Calculated properties

Mn2GeO4 (Pbam), (010) surface, ending in O over Mn by r2SCAN+U => magnetic moment within the atomic spheres of the uppermost Mn atoms 3.84 Bohr magnetons
monoclinic Ca2MgRuO6 (P2_1/c), (10-1) face, top layer O, then O by r²SCAN => magnetic moment within the atomic spheres of the uppermost Ru atoms 0.61 Bohr magnetons
perovskite Mn2CrSbO6, (101) face, top layer O, then O, O and Mn2CrSb by r2SCAN+U => magnetic moment within the atomic spheres of the uppermost Mn atoms 3.19 Bohr magnetons, magnetic moment within the atomic spheres of the uppermost Cr atoms 2.28 Bohr magnetons
tetragonal BiFeO4 (I4_1md), (110) face, top layer 2 O, then BiFe by r²SCAN => magnetic moment within the atomic spheres of the uppermost Fe atoms 2.74 Bohr magnetons
CsCl-type ScCo, (100) face, top layer half a plane of Co, then Sc by r²SCAN => magnetic moment within the atomic spheres of the uppermost Co atoms 1.18 Bohr magnetons
NiUSe3 (Pnma), (010) surface, ending in half a plane of Ni over Se by r²SCAN => magnetic moment within the atomic spheres of the uppermost U atoms 2.01 Bohr magnetons
triclinic AgMoF6 (P-1), (010) face, top layer F, then 2 F by r2SCAN+U => magnetic moment within the atomic spheres of the uppermost Mo atoms 0.51 Bohr magnetons
WMoO4 (P-1), (100) surface, ending in half a plane of Mo over O by r²SCAN => magnetic moment within the atomic spheres of the uppermost Mo atoms 0.96 Bohr magnetons
triclinic K2Ni(H2P2O7)2·2H2O (P-1), (100) face, top layer H (out of HO), then O (out of HO) and K by r2SCAN+U => magnetic moment within the atomic spheres of the uppermost Ni atoms 1.74 Bohr magnetons
orthorhombic La5Si2Bi2 (Cmce), (110) face, top layer half a plane of La, then La and Si by r2SCAN+rVV10 => magnetic moment within the atomic spheres of the uppermost La atoms 0.44 Bohr magnetons
tetragonal Fe2MnAl (I4mm), (112) face, top layer Fe2MnAl, then Fe2MnAl by r²SCAN => magnetic moment within the atomic spheres of the uppermost Mn atoms 3.69 Bohr magnetons, magnetic moment within the atomic spheres of the uppermost Fe atoms 2.71 Bohr magnetons
WMn2B4 (Immm), (001) surface, ending in Mn over B by r²SCAN => magnetic moment within the atomic spheres of the uppermost Mn atoms 3.17 Bohr magnetons
trigonal FePtSbO6 (P-31c), (10-10) face, top layer half a plane of Fe2O4, then PtSbO4 by r2SCAN+U => magnetic moment within the atomic spheres of the uppermost Fe atoms 3.69 Bohr magnetons
orthorhombic PuPt (Cmcm), (010) face, top layer Pu, then Pt by r²SCAN => magnetic moment within the atomic spheres of the uppermost Pu atoms 5.08 Bohr magnetons
orthorhombic VS (Cmcm), (021) face, top layer half a plane of S, then half a plane of V, half a plane of S and V by r²SCAN => magnetic moment within the atomic spheres of the uppermost V atoms 2.16 Bohr magnetons
MnB (Cmcm), (010) surface, ending in Mn over B by r²SCAN => magnetic moment within the atomic spheres of the uppermost Mn atoms 3.24 Bohr magnetons
Zr6FeTe2 (P-62m), (10-10) surface, ending in Zr over Te by r²SCAN => magnetic moment within the atomic spheres of the uppermost Fe atoms 1.48 Bohr magnetons
rhombohedral FeTi2(PO4)3 (R-3c), (10-14) face, top layer O, then TiO by r²SCAN => magnetic moment within the atomic spheres of the uppermost Ti atoms 0.63 Bohr magnetons, magnetic moment within the atomic spheres of the uppermost Fe atoms 3.32 Bohr magnetons
tetragonal Fe3S (I-4), (100) face, top layer Fe, then S and Fe by r²SCAN => magnetic moment within the atomic spheres of the uppermost Fe atoms 3.00 Bohr magnetons
Na2Ni(SeO4)2·2H2O (P-1), (001) surface, ending in O2H over H by r2SCAN+U => magnetic moment within the atomic spheres of the uppermost Ni atoms 1.73 Bohr magnetons
tetragonal Cu2Te2O5Cl2 (P-4), (110) face, top layer O, then Cl by r²SCAN => magnetic moment within the atomic spheres of the uppermost Cu atoms 0.64 Bohr magnetons
Ce2IrIn8 (P4/mmm), (113) surface, ending in 2 In over CeIn by r²SCAN => magnetic moment within the atomic spheres of the uppermost Ce atoms 1.07 Bohr magnetons
Ba2AgF8 (Immm), (112) surface, ending in F over Ba by r²SCAN => magnetic moment within the atomic spheres of the uppermost F atoms 0.04 Bohr magnetons
Yb2Ge2O7 (Fd-3m), (110) surface, ending in half a plane of YbGe over 2 O by r²SCAN => magnetic moment within the atomic spheres of the uppermost Yb atoms 0.83 Bohr magnetons
cubic EuB6 (Pm-3m), (100) face, top layer half a plane of Eu, then B by r²SCAN => magnetic moment within the atomic spheres of the uppermost Eu atoms 6.80 Bohr magnetons
monoclinic Ni2Pt (C2/m), (100) face, top layer NiPt, then 2 Ni by r²SCAN => magnetic moment within the atomic spheres of the uppermost Ni atoms 1.09 Bohr magnetons, magnetic moment within the atomic spheres of the uppermost Pt atoms 0.37 Bohr magnetons
spinel Cu2GeO4 (I4_1/amd), (001) face, top layer half a plane of Cu, then 2 O by r²SCAN => magnetic moment within the atomic spheres of the uppermost Cu atoms 0.57 Bohr magnetons
tetragonal FeTiTaO6 (P4_2nm), (110) face, top layer 3 O, then Fe2Ti2Ta2O6 by r2SCAN+U => magnetic moment within the atomic spheres of the uppermost Fe atoms 3.89 Bohr magnetons
6H-perovskite Ba3MgIr2O9, (11-20) face, top layer 3 O, then Ba3MgIr2O3 by r²SCAN => magnetic moment within the atomic spheres of the uppermost Ir atoms 0.80 Bohr magnetons
delta-VN, (311) face, top layer half a plane of V, then N by r²SCAN => magnetic moment within the atomic spheres of the uppermost V atoms 0.48 Bohr magnetons
tetragonal UIrSi3 (I4mm), (100) face, top layer UIrSi3, then UIrSi3 by r²SCAN => magnetic moment within the atomic spheres of the uppermost U atoms 2.48 Bohr magnetons
tetragonal Cu[B(OH)4]Cl (P4/n), (102) face, top layer Cl (out of Cu2O2H2Cl2), then H (out of OH), O (out of BO), half a plane of H, half a plane of H, O, B (out of BO), O (out of OH), Cu2O2H2Cl (out of Cu2O2H2Cl2) and OH by r²SCAN => magnetic moment within the atomic spheres of the uppermost Cu atoms 0.69 Bohr magnetons